Computed values

BaCuCr2O8 (space group P-1) by DFT (r2SCAN) => elastic stiffness constant C44 29.3 GPa, elastic stiffness constant C55 41.4 GPa, elastic stiffness constant C66 36.2 GPa, elastic stiffness constant C14 -16.6 GPa, elastic stiffness constant C15 -5.1 GPa, elastic stiffness constant C16 7.8 GPa
Ca2Ba2P2S (space group I4/mmm) by r2SCAN+rVV10 shifted to the HSE06 gap => refractive index in the long-wavelength limit 2.75, high-frequency dielectric constant 7.58, RI at 589 nm 3.22, optical anisotropy Δn in the long-wavelength limit 0.167, double refraction for 589 nm light 0.078, optical absorption edge at 1 μm⁻¹ (direct transitions only) 1.21 eV
YCoAl (space group Pnma) by DFT (r2SCAN) => V_zz at the Y nucleus 3.45 ×10²¹ V/m², EFG asymmetry (Y) 0.74, V_zz at the Co nucleus 2.15 ×10²¹ V/m², EFG asymmetry (Co) 0.07, abs(C_Q) for Co 21.8 MHz, frequency of the uppermost Co NQR line 4.68 MHz
Pt6CrTa (space group P4/mmm) by DFT (r2SCAN) => average Bader volume of Ta 11.4 Å3, average Bader volume of Cr 10.0 Å3, average Bader volume of Pt 16.8 Å3
Cu3Au-type Ir3Pa by DFT (r2SCAN) => abs. cross section per particle volume (small sphere in water, 400–700 nm) 10 μm²/μm³, abs. cross section per particle volume (small sphere in water, 700–1350 nm) 4.8 μm²/μm³
Mn3Ti2Ge (space group P63/mmc) by DFT (r2SCAN) => heat of formation -0.29 eV per atom
CuRh5Mn2B2 (space group P4/mbm) by DFT (r2SCAN) => heat of formation -0.43 eV per atom
SnPt2LaSb (space group P4/nmm) by hybrid DFT (HSE06) => computed band gap with SOC 0.00 eV
In9Ni2Ba (space group P6/mmm) by DFT (r2SCAN) => minimum nickel–indium bond distance d_min 2.52 Å, minimum barium–indium bond distance d_min 3.85 Å
Ba2Al7Sn (space group P-4m2) by DFT (r2SCAN) => real relative permittivity (n² − k²) at 633 nm 0.79, imaginary part of the dielectric function at 633 nm 31
Fr4OsO4 (space group I4/m) by r2SCAN+rVV10 shifted to the HSE06 gap => refractive index in the long-wavelength limit 2.03, high-frequency dielectric constant 4.12, RI at 589 nm 2.11, optical anisotropy Δn in the long-wavelength limit 0.119, double refraction for 589 nm light 0.109, optical absorption edge at 1 μm⁻¹ (direct transitions only) 2.83 eV
Pb7Fe7F34 (space group P-1) by r2SCAN+U shifted to the HSE06 gap => computed energy difference ΔE (absorption onset minus band gap) 2.09 eV, optical absorption edge at 10 μm⁻¹ (direct transitions only) 5.36 eV, absorption coefficient at 589 nm from direct transitions 0.00 per μm, theoretical maximum power conversion efficiency of a 0.5 μm thick solar cell from direct absorption 0.4 %